Calculations on an O atom (bonded to 2 In and 1 Ga; 3.69 Å from the defect) at interstitial H (charge +1; as a hydroxyl; nearest metals Ga at 2.3 Å, Ga at 2.4 Å, Zn at 2.6 Å, Zn at 2.6 Å and Ga at 2.9 Å) in non-crystalline InGaZnO4 with r2SCAN meta-GGA (remark: such values missed their lab check; a learned potential made the glass) yield a quadrupole coupling C_Q of ¹⁷O of 5.13 MHz and a field-gradient asymmetry η of 0.35.